clean (100) surface of tungsten, one impact of a neutral 8 eV He atom, incident along the normal, on a line that passes 1.08 Å from W at the top and 1.44 Å from W 1.5 Å below the top, slab at 0 K, at the moment of the greatest force on the projectile | r²SCAN molecular dynamics (remark: one trajectory, not a mean) | force F exerted on the projectile 16.5 eV/Å | distance r from the incident particle to the nearest W atom 1.40 Å | height of the topmost host atom minus that of the projectile -0.76 Å | kinetic energy carried by the projectile 3.47 eV
clean Si(100)-p(2×2) with buckled dimers, one impact of a neutral 25 eV He atom, incident along the normal, on a line that passes 1.79 Å from Si at the top and 0.84 Å from Si 1.4 Å below the top, slab at 0 K, at the moment of the greatest force on the projectile | r²SCAN molecular dynamics (remark: one trajectory, not a mean) | force F exerted on the projectile 35.6 eV/Å | distance r from the incident particle to the nearest Si atom 0.98 Å | height of the topmost host atom minus that of the projectile 6.20 Å | kinetic energy carried by the projectile 2.97 eV